{"compound": "(100) orthorhombic Al3Ga2As3Sb2 surface", "space_group": "Imm2", "system": "8.3-Å-thick slab", "method": "optB86b-vdW", "electron affinity χ [eV]": 4.2}
{"compound": "(001) monoclinic HgK2Cl4 surface", "space_group": "C2/m", "system": "13.8-Å-thick slab", "method": "HSEsol", "electron affinity χ [eV]": 2.8}
{"compound": "PbLi2Na2Sb2", "system": "(10-11) surface slab, ≈8-Å-thick layer with the outermost Li substituted by In, indices in the ordered crystal's lattice basis", "method": "WC", "electron affinity χ [eV]": 3.5}
{"compound": "(110) tetragonal AlInSc2N4 surface", "space_group": "P4mm", "system": "11.1-Å-thick slab", "method": "DFT (r2SCAN)", "electron affinity χ [eV]": 2.9}
{"compound": "Zr2TiS3Se3", "system": "Sn substituting for Zr (next to 3 S and 3 Se) in a sheet, 1 in 6", "method": "hybrid DFT (HSE06)", "electron affinity χ [eV]": 5.6}
{"compound": "(001) orthorhombic yttrium orthoferrite surface", "space_group": "Pnma", "system": "10.3-Å-thick slab", "method": "DFT (r2SCAN)", "remark": "doubtful", "electron affinity χ [eV]": 3.8}
{"compound": "(001) monoclinic C2S surface", "space_group": "C2/c", "system": "14.9-Å-thick slab", "method": "hybrid DFT (HSE06)", "electron affinity χ [eV]": 2.0}
{"compound": "Ge4SSe3", "system": "sheet", "method": "DFT (LDA)", "electron affinity χ [eV]": 3.6}
{"compound": "germanium ditelluride", "system": "(001) surface slab, thickness ~12 Å, Se replacing the outermost Te atoms", "method": "DFT (LDA)", "electron affinity χ [eV]": 5.1}
{"compound": "(010) monoclinic SrCF surface", "space_group": "C2/m", "system": "10.2-Å-thick slab", "method": "DFT (r2SCAN)", "electron affinity χ [eV]": 1.0}
{"compound": "(11-20) trigonal AlYMgGe2 surface", "space_group": "P3m1", "system": "8.5-Å-thick slab", "method": "r2SCAN+SOC", "electron affinity χ [eV]": 3.6}
{"compound": "(100) monoclinic Cd2Cu2Ba2S5 surface", "space_group": "C2/m", "system": "13.2-Å-thick slab", "method": "DFT (PBEsol)", "electron affinity χ [eV]": 2.6}